Task: estimate the r2SCAN result for the Bi2 Ga1 Zr6 (10-10) surface (space group P-62m) (6.6 Å slab).
Answer: mean distance to the closest neighbouring atom 2.828 angstrom, slab thickness d between the centres of the outermost atoms 4.724 angstrom and min. internuclear distance 2.700 angstrom

Task: estimate the HSE06 result for the (001) surface of PBr5 (phosphorus pentabromide) (space group Pbcm) (8.4 Å slab) (remark: doubtful: it includes the strain energy of another functional's geometry).
Answer: γ_surf 0.1 J/m^2

Q: What does HSE06 give for Cu1 Mn1 O2 (space group I4_122) (remark: doubtful: the cell and its end members may not have kept one structure)?
A: The energy relative to the composition-weighted average of CuO and MnO in their P42/mmc forms is -167.4 meV/atom.

Task: estimate the r2SCAN+SOC result for a neutral Mo interstitial in Zr4MoIn3 (space group P4/mmm) (32-atom cell, from the pure elements).
Answer: E_form 2.8 eV

Task: estimate the PBEsol result for Pb substituting for Mn (site 2 of 2) in CrMn3S6 (space group R-3) (1 in 9).
Answer: D(E) averaged from about 0.4 eV below to about 0.4 eV above E_F 0.684 states/eV per atom, spin polarization around the Fermi energy -24.77 %, total spin magnetic moment of the cell 13.13 μB and max. atomic spin moment m_s 2.594 μB

Q: What does rev-vdW-DF2 give for a neutral In vacancy in Mg6RhIn2 (space group P31m) (54-atom cell)?
A: The D(E) averaged from about 0.4 eV below to about 0.4 eV above E_F is 0.370 states/eV per atom.

Q: What does evGW@r2SCAN give for cesium at the rubidium position (4-fold site) in O2 Pd1 Rb2 (space group Cmc2_1) (on 1 of 12 sublattice sites)?
A: The calculated largest energy gap near the Fermi level is 3.783 eV and the calculated HOMO-LUMO energy gap ΔE_HL is 3.783 eV.

Q: What does HSE06 give for F2 H1 Tl1 (space group I4/mcm)?
A: The unit cell dimension a is 5.962 angstrom, the c is 7.308 angstrom, the volumetric mass density is 6.224 g/cm3, the mean distance to the closest neighbouring atom is 1.589 angstrom and the min. internuclear distance is 1.134 angstrom.

Q: What does r2SCAN give for the (010) surface of Ti2NiAs (space group P21/m) (5.4 Å film)?
A: The D(E) averaged from about 0.2 eV below to about 0.2 eV above E_F is 1.215 states/eV per atom.

Q: What does r2SCAN give for Ag4 Mg1 Ni2 Pd2 (space group Immm) (remark: doubtful: a missing or small moment may come from starting with too little spin, or none)?
A: The D(E) averaged from about 0.4 eV below to about 0.4 eV above E_F is 0.868 states/eV per atom.

Task: estimate the TASK result for nickel at the silicon position in Ru2 Si1 (space group Pnma) (on 1 of 8 sublattice sites).
Answer: D(E) averaged from about 0.4 eV below to about 0.4 eV above E_F 0.812 states/eV per atom

Q: What does r2SCAN+D3(BJ) give for a nanosheet of Te5 Ti1 (space group Cmcm) (thickness 1 layer)?
A: The D(E) averaged from about 0.2 eV below to about 0.2 eV above E_F is 0.108 states/eV per atom.